F_O in amorphous In-Ga-Zn-O (In:Ga:Zn = 2:1:1), on a threefold-coordinated O site with In neighbors at 2.02, 2.06 and 2.12 Å in the pristine host; HISS (remark: a learned potential made the glass; not checked against measurements; one site in one model); O-vacancy filling reaction energy vs. ½F2 (q_empty = 0, q_filled = +1, EF at CBM, favorable below zero): -4.14 eV; O-vacancy filling reaction energy vs. ½F2 (q_empty = +2, q_filled = +1, EF at CBM, favorable below zero): -5.20 eV
N-doped amorphous In-Ga-O (one N_O, In:Ga = 1:5), total charge 0, r(N–Ga) = 1.89 Å, 1.93 Å, 1.93 Å; r2SCAN meta-GGA (remark: a learned potential made the glass); Bader partial charge on that nitrogen: -1.18 e
SiF(ads) on tetragonal WSi2(112), Si termination, 1.24 nm² surface supercell; r2SCAN+rVV10//rev-vdW-DF2 (remark: not checked against measurements; the surface itself rearranges; lies above a mixture of thinner and denser layers in rev-vdW-DF2); coverage-dependent average formation energy per adsorbate, θ = 3.2 nm⁻², relative to HF, SiH4 and H2 in the gas phase: -1.41 eV
amorphous indium gallium oxide (In:Ga = 3:1) with self-trapped holes forming a peroxide defect of charge +2, on atoms within a few angstroms of one oxygen site at the valence band top, originally bonded to indium atoms at 2.01, 2.09 and 2.11 Å; HISS (remark: a learned potential made the glass; not checked against measurements, and a related check on crystals missed; a single hole may be bound too weakly; one site in one model); defect correlation energy U_eff: -0.96 eV
model native oxide of W: a-WO3, 4.1 OH nm⁻², H2O adsorbed on a full inhibitor layer of acetic acid (bound by AcOH + OH* → C2H3O2* + H2O; 3.4 per nm²), 1.46 nm² surface unit cell; r2SCAN+rVV10 (remark: one patch of a glass that a learned potential made); shortest distance from the molecule's O to the surface's W: 2.27 Å; shortest distance from the molecule's H to the surface's O: 1.79 Å; net charge of the adsorbed molecule by Bader charge analysis: 0.06 e
single NO molecule on freestanding monolayer h-BN with a pore formed by removing one N atom and its three neighbors and replacing the 6 edge atoms with O; RPBE-D3(0) on r2SCAN+rVV10 geometries (remark: r2SCAN+rVV10 missed its lab check on the few such cases measured; a lower site may be missing; partly strain, at r2SCAN+rVV10's lattice constant); barrier to pass through the sheet from its deepest physisorption well: 0.94 eV
free-standing 2H-MoTe2 monolayer with an adsorbed Sn atom; HSE06 hybrid DFT (remark: the defect holds the carrier little better than the perfect sheet does; such values missed their lab check); ε(-/0) − Ev: 1.57 eV; Ec − ε(-/0): 0.00 eV; ε(0/-1) − E_vac: -3.65 eV
loss of one H atom from adsorbed CH2CH to the Ni/Si-terminated NiSi(111) surface, leaving C2H2* and H*; optB88-vdW//rev-vdW-DF2 (remark: the same calculation in rev-vdW-DF2 missed its lab check); energy barrier for the surface reaction from the adsorbed initial state: 1.38 eV
α-cristobalite SiO2(101) with 4.9 F per nm², after adsorbing 2.5 HF per nm², 1.63 nm² cell; r2SCAN+rVV10 (remark: a rebuilt layer, which a real surface needn't reach; from a provisional projection); average ICOHP of the intact Si–O back bonds before surface modification (lifted surface Si bonded to 1 added F): -9.11 eV; avg. intact Si-O back-bond ICOHP (after modification, lifted surface Si bonded to 1 added F): -9.19 eV
indium gallium zinc oxide (P2/m), O-site vacancy adjacent to an In-site vacancy, ordered cations, In-site coordination 6 O (2.19 Å mean) and O-site coordination 3 In + 1 Zn (2.12 Å mean), magnetic moment 1 μB at charge 0 and 0 μB at charge -1; DD-r2SCAN; ε(-/0) − Ev: 1.79 eV; Ec − ε(-/0): 2.29 eV
bixbyite indium sesquioxide, Ga at the In position, charge +1, spin 1/2, on the In site with 6 O at a mean 2.18 Å, about C1 symmetry, nucleus: In with 5 O at 2.09 to 2.19 Å, 2.54 Å from the atom with the most spin; PBEsol on HSE06 geometries; NQCC of ¹¹⁵In: -144 MHz; spin-up minus spin-down electron count in the atom's Voronoi cell: -0.001 electrons
a free-standing (001) film of 6 cation layers cut from polar orthorhombic (Pca21) ZrO2, polar axis c, at +3% biaxial strain, with 1 × (OH⁻ added on the positive face and H⁺ added on the negative face) per 28 Å² cell; r2SCAN+rVV10 (remark: not checked against measurements; sensitive to the arrangement of H; the k-mesh can miss a band edge); ionization potential of the positively poled surface: 6.74 eV; ionization potential of the negatively polarized surface: 6.24 eV; χ (P⁺ surface): 2.77 eV; electron affinity E_vac − EC on the side with negative bound polarization charge: 2.28 eV; computed VBM–CBM gap (counting any surface states): 3.96 eV
tetragonal (P42/nmc) HfO2 with Al on 6.25% of the cation sites and compensating vacancies on 1.56% of the O sites, clamped to the polar phase's (001) plane at 0% biaxial strain, in its own lowest orientation, one quasi-random Hf30Al2O63 cell; r2SCAN+rVV10 (remark: the tetragonal cell is distorted, and is tetragonal only on average); Bader charge of Al (average): 2.58 e; Bader charge of Hf (average): 2.73 e; Bader charge of O (average): -1.38 e
gas-phase reaction WCl4 → WCl3 + Cl; rev-vdW-DF2//PBE0-D3(BJ); molar enthalpy of reaction at 298 K: 387.3 kJ/mol
the gas-phase dissociative electron attachment e⁻ + NiBr2 → NiBr + Br⁻; CCSD(T)//ωB97X-D3(BJ) (remark: not checked against measurements); thermodynamic threshold energy at 0 K: -0.07 eV
I2 La2 Te1 (R-3m), r2SCAN-relaxed structure; r2SCAN meta-GGA (remark: without dispersion, so weakly bound layers or chains may lie too far apart); ⟨vF⟩: 4.66 ×10⁵ m/s
bare rutile SnO2(110) slab, etch step CH3F(g) → CH3 (on 1 O) + F (on 1 Sn) (CH3F breaking its C-F bond), 1.29 nm² supercell; RPBE//r2SCAN+rVV10 (remark: not checked against measurements; sensitive to the slab's thickness); ΔE‡ relative to the adsorbed reactants: 1.52 eV; ΔE‡ measured from the separated reactants: 1.35 eV; Ea,rev: 2.63 eV
zircon-type ZrSiO4, Zr-site vacancy, charge state -2; r2SCAN meta-GGA (remark: such values missed their lab check); ΔEB(O 1s) w.r.t. perfect bulk (initial-state approx., 1 atom, 2.6 Å from defect center): -1.42 eV; Si 2p binding energy shift from the defect-free crystal in the initial-state approximation, for one atom 3.0 Å from the defect centre (lower value of 2 site types at this distance): -0.99 eV; initial-state Si 2p core-level shift (CLS, binding-energy scale) from pristine bulk for one atom in the shell 3.0 Å from the defect center, higher in value of the shell's 2 site classes: -0.35 eV; ΔEB(Si 2p) w.r.t. perfect bulk (initial-state approx., 1 atom, 3.5 Å from defect center): -0.20 eV; ΔEB(Si 2p) w.r.t. perfect bulk (initial-state approx., 1 atom, 3.6 Å from defect center): -0.82 eV
non-crystalline In-Zn oxide of metal composition In:Zn = 1:2, O atom (bonded to 3 In and 1 Zn; 3.25 Å from the defect) at an O vacancy (charge +2; the missing O was bonded to 3 In and 1 Zn; nearest metals In at 2.3 Å, Zn at 2.5 Å, In at 2.7 Å, In at 3.2 Å and In at 3.3 Å); r2SCAN meta-GGA (remark: not checked against measurements; a learned potential made the glass; without the cell's charged background, about 0.2 eV higher per unit of positive charge; with the core hole its sign may differ); initial-state O 1s core-level binding energy shift relative to the O average in the defect-free film: 0.53 eV; O 1s BE shift (initial state only, same atom, defective minus pristine): 0.24 eV
a-Si3N4 with 4.3 NH2 sites and 4.3 NH sites per nm² of surface, Al atom (bonded to 3 C, and to N of the surface) of intact adsorbed AlEt3, adsorbed at a surface density of 0.86 × 10¹⁴ per cm²; HSE06 ΔSCF on r2SCAN+rVV10 geometries (remark: its lab check passed, but had no case like this; one small patch, and a learned potential made the glass; the surface is metastable, as it has a lower form; its calibration, in a metal, may not carry over); Al 2p3/2 core-level binding energy (CLBE, from the surface's pre-adsorption vacuum level, aligned to one measured peak): 75.65 eV
w-AlN:Gd with Gd at 25% of cation sites, zero stress, single Al36Gd12N48 SQS, homogeneous polarization switching via the nonpolar h-BN-like phase; r2SCAN meta-GGA (remark: not checked against measurements); switching barrier Eb: 284.1 meV per formula unit; ΔE(reversed − initial), same dopant site occupancy: 12.1 meV per formula unit
reaction of TaI5 with SiH4 to form Ta(SiH3)I4 and HI in the gas phase; transition-state theory with Eckart tunneling on PBE0-D3(BJ)//ωB97X-D3(BJ) (remark: not checked against measurements); log10 of the high-pressure-limit rate constant (cm³ molecule⁻¹ s⁻¹) at 100 °C: -26.7; log10 of the high-pressure-limit rate constant (cm³ molecule⁻¹ s⁻¹) at 200 °C: -23.9; log10 of the high-pressure-limit rate constant (cm³ molecule⁻¹ s⁻¹) at 300 °C: -21.9; log10 of the high-pressure-limit rate constant (cm³ molecule⁻¹ s⁻¹) at 400 °C: -20.6
gaseous Mn(MeCp)(CO)2, name: dicarbonyl(methylcyclopentadienyl)manganese; B2GP-PLYP-D3(BJ)//ωB97X-D3(BJ) (remark: this method's mean absolute error is over its lab check's limit; a ground state's spin is unsure; spin-contaminated); first adiabatic ionization energy: 6.85 eV
surface reaction SiClCH2CHCH2(a) → CH2CHCH2(a) + SiCl(a) on Si-terminated MnP-structured RhSi(011) (axes b < a < c); r2SCAN+rVV10//rev-vdW-DF2 (remark: not checked against measurements); reaction energy for separately adsorbed reactants and products: 0.32 eV